Computed values

r2SCAN meta-GGA gives sodium silver lithium antimonide (NaAgLiSb) (#186) (remark: doubtful: the cell and its end members may not have kept one structure) an enthalpy of mixing ΔH_mix from the P63/mmc end members Na₂LiSb and Ag₂LiSb of -5.352 meV per atom.